Computed values

Al7BN8 in Cm, interstitial Ni, an ordered alloy
functional: r2SCAN
nickel Bader net charge at a total defect charge of +4: 0.80 e
nickel Bader net charge at a total defect charge of +2: 0.71 e
nickel Bader net charge at a total defect charge of +1: 0.46 e
nickel Bader net charge at a total defect charge of 0: 0.03 e
nickel Bader net charge at a total defect charge of -1: 0.02 e
nickel Bader net charge at a total defect charge of -2: -0.02 e

α-cristobalite SiO2(101) with 4.9 single silanols per nm², Cr atom (in C5CrO5; bonded to 5 C, and to O of the surface) of the adsorbed product of the step Cr(CO)6 → Cr(CO)5* + CO, coverage 0.61 per nm²
functional: HSE06 ΔSCF on r²SCAN+rVV10 geometries
remark: its lab check passed, but had no case like this; its calibration, in a metal, may not carry over; the product may have lower forms; less sure for a transition metal in a compound
binding energy Eb of the chromium 2p3/2 level with respect to the vacuum level of the surface without adsorbates (calibrated to one measured line): 580.51 eV

a-InGaZnO (In:Ga:Zn = 1:1:4), Zn atom (bonded to 4 O; 2.35 Å from the defect) at interstitial H (charge -1; as a hydroxyl; nearest metals Zn at 2.3 Å, Zn at 2.5 Å, Zn at 2.5 Å, Zn at 2.6 Å and Ga at 2.9 Å)
functional: r2SCAN
remark: not checked against measurements; a learned potential made the glass; it may ionize in a larger cell; metals trap two of the electrons, and in HSE06 such forms are almost never as stable as charge +1; includes a lasting rearrangement of the glass; without the cell's charged background, about 0.2 eV higher per unit of positive charge; with the core hole its sign may differ
initial-state Zn 1s core-level shift (CLS) from the mean Zn binding energy in the defect-free film: -0.10 eV
initial-state Zn 1s core-level shift (CLS) from the same atom's binding energy in the pristine structure: 0.07 eV

IrSi (iridium monosilicide) in Pnma, V_Si–P complex, P with 6 Ir and 2 Si neighbors
functional: r2SCAN
q_Bader(P): 0.11 e
Bader atomic volume of phosphorus: 12.2 Å³